Simulation summary

1. RuFe2Al3 [P4/mmm], neutral Ru-on-Al antisite (8-fold site), 24-atom cell, from the pure elements: SevenNet-l3i5 (machine-learned potential) (remark: doubtful: it relaxed to a cell whose proportions differ from the given one's by over 8%) ΔE_f 1.53 eV
2. ordered Sn0.125Ge0.25Si0.625 [P-42m, no. 111], neutral interstitial copper atom, 32-atom supercell, elemental reference states: OFR2 (remark: doubtful: it includes the strain energy of another functional's geometry) ΔE_f 1.58 eV
3. In4P3Sb [P1], neutral In vacancy (site 2 of 4), 32-atom cell, from the pure elements: HSE06 (remark: doubtful: it includes the strain energy of another functional's geometry) ΔE_f 2.85 eV
4. Sr4NaB3N6 [Im-3m, no. 229], neutral boron-on-nitrogen antisite defect, 28-atom supercell, elemental reference states: PET-OMat-S (machine-learned potential) ΔE_f 5.37 eV